Calculated properties

With HSE06@PBE, we obtain for the (11-20) surface plane of YTlS2 in R-3m (5.9 Å thick film) an E_vac − E_VBM of 4.7 eV.
With HSE06@PBE, we obtain for the (11-20) surface plane of wurtzite GaP (9.7 Å thick film) an E_vac − E_VBM of 5.9 eV. In experiments on GaP (F-43m), the ionisation energy is 6.05 eV.
Calculations on the (110) surface plane of ScYN2 in P4/mmm (4.7 Å thick film) with PW91 yield an E_vac − E_VBM of 2.8 eV.
With GGA-PBE, we obtain for the (11-20) surface of InBAsBi in R3m (4.1 Å film) an E_vac − E_VBM of 4.7 eV.
Calculations on the (001) surface plane of CuAgF4 in P2_1/c (11.4 Å thick film) with GGA-PBE yield an E_vac − E_VBM of 6.9 eV.
Calculations on the (0001) surface of hexagonal Na3Sb in P63/mmc (9.5 Å film) with PBE+D3 yield an E_vac − E_VBM of 2.4 eV. When Na3Sb (P63/mmc) is measured, the ionisation energy is 3.1 eV (film, photoelectric threshold energy, photoemission threshold).
With GGA-PBE, we obtain for the (11-20) surface of CsRbSnF6 in P3m1 (12.4 Å film) an E_vac − E_VBM of 8.0 eV.
With GGA-PBE, we obtain for the (010) surface plane of SiO2 in Cc (13.2 Å thick film) an E_vac − E_VBM of 6.6 eV. In experiments on SiO2 (amorphous), the ionisation energy is 9.4 eV.
Calculations on the (010) surface of SnGeSi4 in Imm2 (8.0 Å film, hydrogen-capped) with GGA-PBEsol yield an E_vac − E_VBM of 4.4 eV.
With HSE06@PBE, we obtain for a sheet of ZrSSe in P3m1 (1 layer) (remark: doubtful) an E_vac − E_VBM of 6.3 eV.
With GGA-PBE, we obtain for the (0001) surface of corundum-type In2O3 in R-3c (19.3 Å film) an E_vac − E_VBM of 6.3 eV. Measurements on In2O3 (Ia-3) find an ionisation energy of 8.15 eV.
With r²SCAN, we obtain for the (100) surface of CdZn2S2Se in I-4m2 (5.9 Å film) an E_vac − E_VBM of 5.9 eV.
Calculations on the (100) surface plane of cubic GeTe (18.0 Å thick film) with GGA-PBEsol (remark: doubtful: the cells may differ in a second way, such as a distortion that only some of them made, so their differences needn't come from the stated change) yield an E_vac − E_VBM of 4.3 eV.
Calculations on a 2D sheet of ZrHf3Se8 in C2/m (1 layer thick) with PBE+D3(BJ) yield an E_vac − E_VBM of 5.5 eV.
With GGA-PBEsol, we obtain for the (001) surface plane of rock salt LiBr in Fm-3m (8.3 Å thick film) an E_vac − E_VBM of 6.6 eV.
With GGA-PBEsol, we obtain for the (100) surface of GeSiO4 in Cmmm (15.2 Å film) an E_vac − E_VBM of 8.0 eV.